{"compound": "NiAlIn", "space_group": "F-43m", "method": "MS1", "calculated energy band gap [eV]": 0.00}
{"compound": "Al3NAs2", "space_group": "I-4m2", "system": "under 16 GPa", "method": "PBEsol", "lowest zone-center optical phonon frequency (negative if imaginary) [cm^-1]": 49.58}